DFT results

[r²SCAN] amorphous mixed oxide of indium, gallium and zinc in the atomic proportions 2:2:1, In atom (neighbours O at 2.12, 2.16, 2.21, 2.41, 2.50 and 2.55 Å; H at 1.92 Å; nearest metal Ga at 2.97 Å; 1.92 Å from the defect) at interstitial H (charge -1; as H on metal; nearest metals In at 1.9 Å, In at 2.0 Å, Ga at 2.8 Å, Ga at 3.0 Å and In at 3.3 Å) (remark: such values missed their lab check, which had only other elements; a learned potential made the glass; usually not the lowest form at this charge): quadrupole coupling C_Q of ¹¹⁵In = 306 MHz, field-gradient asymmetry η = 0.12
[r²SCAN] monoclinic Ga2O3 (β phase, C2/m) with a substitutional W density of 9.5×10²⁰/cm³ (2.5% of the Ga lattice sites), neutral dopant in a periodic supercell, site coordinated by 6 O, undoped r2SCAN lattice parameters, without SOC (remark: not checked against measurements; dopant states pin the Fermi level, so the carrier count is an estimate): calculated mean energy of the majority-spin impurity band in the gap (above the valence band edge) = 2.94 eV, calculated bottom of the majority-spin impurity band in the gap (above the valence band edge) = 2.90 eV, calculated top of the majority-spin impurity band in the gap (above the valence band edge) = 2.95 eV, filling of the majority-spin impurity band in the gap = 100 %, share on W of the majority-spin impurity band in the gap = 79 %, share on W's neighbors of the majority-spin impurity band in the gap = 9 %
[r2SCAN molecular dynamics] clean (0001)-oriented ruthenium surface, recoil ejection of Ru from the surface, kick along the outward normal to the Ru atom, which has 9 Ru-Ru bonds to the surface and is outermost, 0.76 nm² cell at 0 K (remark: this method missed its lab check on differences between elements' cohesive energies; from the kinematics of one elastic head-on hit from behind, so not a sputtering threshold): minimum He ion energy to give the threshold recoil = 56.6 eV, minimum Ne ion energy to give the threshold recoil = 14.9 eV, minimum Ar ion energy to give the threshold recoil = 10.2 eV, minimum Kr ion energy to give the threshold recoil = 8.36 eV, minimum Xe ion energy to give the threshold recoil = 8.43 eV, minimum electron energy to give the threshold recoil = 296 keV
[r²SCAN] a-Ga2O3, Ga atom (bonded to 4 O; 3.81 Å from the defect) at an O vacancy holding one H (charge +1; as H on metal; the missing O was bonded to 3 Ga; nearest metals Ga at 1.8 Å, Ga at 1.8 Å, Ga at 2.6 Å, Ga at 3.1 Å and Ga at 3.4 Å) (remark: such values missed their lab check; a learned potential made the glass): quadrupole coupling C_Q of ⁷¹Ga = -14.2 MHz, field-gradient asymmetry η = 0.69
[r²SCAN] melt-quenched amorphous InGaZnO4 (quench rate 3 K/ps), In atom (bonded to 5 O at 2.03 to 2.30 Å), quenched sample no. 8, free of defects (remark: such values missed their lab check, which had only other elements; a learned potential made the glass): quadrupole coupling C_Q of ¹¹⁵In = -267 MHz, field-gradient asymmetry η = 0.46
[LAK on r2SCAN geometries] amorphous In-Zn oxide (In:Zn = 1:2), Zn atom (bonded to 4 O at 1.93 to 2.11 Å), defect-free, quenched sample 2 (remark: such values missed their lab check; a learned potential made the glass): quadrupole coupling C_Q of ⁶⁷Zn = 16.7 MHz
[harmonic transition-state theory on rev-vdW-DF2] CH3NHCH2CH2* → CH3NHCH2CH* + H* on Ni(111) (remark: this method missed its lab check on barriers): log10 of the forward rate constant in s⁻¹ (200 °C) = 9.4, log10 of the forward rate constant in s⁻¹ (300 °C) = 10.0, log10 of the forward rate constant in s⁻¹ (400 °C) = 10.5, log10 of the backward rate constant in s⁻¹ (300 °C, per site at unit coverages) = 7.6
[RPBE//rev-vdW-DF2] reaction Ti(CH3)(Cp)* → Ti(Cp)* + CH3* on N/Ti-terminated TiN(100) (remark: this method puts whole depositions too far uphill): reaction energy (each species adsorbed separately) = 0.63 eV
[PBEsol ΔSCF on r2SCAN+rVV10 geometries] bare (111)-oriented iridium surface, Ru atom (in C14H17Ru; bonded to 10 C) of the adsorbed product of the step Ru(EtCp)2 → C14H17Ru* + H* (Ru(EtCp)2 dissociates at a C-H bond of an ethyl's CH3), adsorbed at a surface density of 0.98 × 10¹⁴ per cm² (remark: not checked against measurements; the product may have lower forms; a charge-transfer final state, so the main line may lie higher; less sure for a transition metal in a compound): core-level Ru 3d5/2 binding-energy shift (relative to Ru bonded to 10 C in gaseous Ru(EtCp)2, after adding the adsorbate-free surface's work function) = 0.27 eV
[r²SCAN] wurtzite Al0.67Sc0.33N alloyed with Ga at 16.7% of the cation sites, (0001) film, ε_xx = ε_yy = +2%, single SQS cell (Al24Sc16Ga8N48) (remark: not checked against measurements): static permittivity perpendicular to c (at fixed strain) = 10.14, static permittivity along c (at fixed strain) = 14.90
[HISS] Cl on O's site in amorphous In-Ga-Zn oxide (In:Ga:Zn = 1:4:1), at an O site originally bonded to Ga at 1.90 Å, Ga at 1.90 Å, Ga at 1.92 Å (remark: a learned potential made the glass; not checked against measurements; one site in one model; may include the glass's own relaxation; includes a lasting rearrangement of the glass): transition level below conduction band (+1/-1) = -0.04 eV
[GGA-PBEsol] polar orthorhombic HfO2 (space group 29) with cation-site Al at 6.25% and compensating O vacancies on 1.56% of the O sublattice, single-domain (111) epitaxial film at +1% in-plane biaxial strain, single Hf30Al2O63 SQS, 1 ∥ long axis, 3 ∥ polarization defined relative to the fluorite phase (remark: not checked against measurements): elastic constant C11 = 305 GPa, elastic constant C22 = 368 GPa, elastic constant C33 = 382 GPa, elastic constant C23 = 123 GPa, elastic constant C13 = 90 GPa, elastic constant C12 = 112 GPa
[r²SCAN] amorphous mixed oxide of indium, gallium and zinc in the atomic proportions 4:1:1, In atom (neighbours O at 2.04, 2.12, 2.12 and 2.31 Å; H at 1.87 Å; nearest metal Zn at 3.19 Å; 1.87 Å from the defect) at an O vacancy holding one H (charge +1; as H on metal; the missing O was bonded to 3 In and 1 Zn; nearest metals In at 2.0 Å, In at 2.2 Å, Zn at 2.3 Å, In at 2.4 Å and Zn at 3.2 Å) (remark: such values missed their lab check, which had only other elements; a learned potential made the glass): quadrupole coupling C_Q of ¹¹⁵In = -143 MHz, field-gradient asymmetry η = 0.61
[ωB97M-V//r2SCAN+rVV10] otherwise adsorbate-free GaN(10-10) surface, reaction SiH3* + H* → SiH2* + H2(g) (elimination from an adsorbed fragment; the group's H leaves with the other site's H) at two bonded surface atoms (Ga-H and N-SiH3), 1.32 nm² surface cell (remark: not checked against measurements): activation barrier = 2.28 eV, reverse barrier (from the adsorbed products) = 0.17 eV, overall barrier (largest rise from any state to a later one, desorption included) = 2.38 eV
[optB88-vdW//rev-vdW-DF2] CH3OH* dissociation to CH2OH* + H* on Cl/Rh(111) with 7.0 Cl atoms/nm², surface cell area 1.01 nm² (remark: the same calculation in rev-vdW-DF2 missed its lab check on clean surfaces' barriers): activation barrier from the adsorbed reactant = 1.06 eV, reverse activation barrier from the separately adsorbed products = 0.50 eV, energy of the transition state relative to the gas-phase reactant = 0.50 eV, energy of the transition state less that on the clean surface, both relative to the gas = 0.41 eV
[HSE] ferroelectric orthorhombic HfO2, interstitial H (H_i) diffusion, path: the lowest for long-range travel along one line, charge -1 (remark: not checked against measurements): lowest principal value of the saddle's elastic dipole less the ground state's orientation average (positive if it expands the crystal) = -14.1 eV, middle principal value of the saddle's elastic dipole less the ground state's orientation average (positive if it expands the crystal) = -1.8 eV, highest principal value of the saddle's elastic dipole less the ground state's orientation average (positive if it expands the crystal) = 7.0 eV